DFT results

| crystal | space group | system | functional | remark | result |
|---|---|---|---|---|---|
| zinc-blende BePo | F-43m | (331) surface | DFT-r2SCAN | may be polar | surface energy 0.5 J/m2 |
| Y2PaC2H3 | R-3m | - | DFT-r2SCAN | - | volume 12 Å³/atom |
| CaCu₂P₂ | C2/m, No. 12 | without spin polarization | DFT-r2SCAN | - | volume 16 Å³/atom |
| PbCd₂O₄ | Pbam, No. 55 | temperature: 300 | Boltzmann equation in PET-MAD, on a structure that the potential relaxed and DFT didn't | - | mean lattice thermal conductivity at 300 K by the Boltzmann equation in a learned potential 4.90 W/(m K); lattice thermal conductivity in its best direction at 300 K by the Boltzmann equation in a learned potential 6.14 W/(m K); lattice thermal conductivity in its worst direction at 300 K by the Boltzmann equation in a learned potential 4.09 W/(m K); ratio of the best direction's lattice thermal conductivity to the worst's at 300 K by the Boltzmann equation in a learned potential 1.50; mean lattice thermal conductivity with one isotope of each element at 300 K by the Boltzmann equation in a learned potential 4.92 W/(m K); mean width of the phonons, as a share of their frequency, at 300 K by the Boltzmann equation in a learned potential 4.0 % |
| ZnPt₃O₆ | Cmmm, No. 65 | - | Boltzmann equation in r2SCAN | - | mean lattice thermal conductivity in r2SCAN at 300 K 22.1 W/(m K) |
| Rb₂(NO₂)Br | Cm, No. 8 | - | DFT-r2SCAN | - | electronic permittivity by r2SCAN 2.27 |
| Zr4CoP | P4/mcc | - | DFT-r2SCAN | - | volume 19 Å³/atom |
| InOI | Pmmn | - | DFT-r2SCAN | - | electronic permittivity 4.71 |
| CaSmCuCoO₆ | Cm, No. 8 | - | DFT-r2SCAN | - | energy of formation -2.0 eV/atom |
| Mg₂PdB₂ | P6̄m2, No. 187 | - | anisotropic Eliashberg theory in r2SCAN | - | superconducting temperature by anisotropic Eliashberg theory in r2SCAN 42.0 K |
| KLaTe₂ | R3̄m, No. 166 | - | G₀W₀@r2SCAN (with r2SCAN's spin-orbit coupling added) | - | calculated least direct gap by G0W0 with spin-orbit coupling 3.20 eV; calculated excess of the least direct gap over the band gap by G0W0 with spin-orbit coupling 0.71 eV |
| Lu₂OsCF₂ | Immm, No. 71 | - | r2SCAN+rVV10 | - | volume 14 Å³/atom |